{"compound": "MnFe4Pd5", "space_group": "P2/m", "method": "PBEsol", "mean distance from the Pd site to its 12 nearest neighbours [Å]": 2.667}
{"compound": "Ni8 Pd3 Pt1", "space_group": "No. 12", "method": "PBEsol", "mean distance from the Pd site to its 12 nearest neighbours [Å]": 2.568}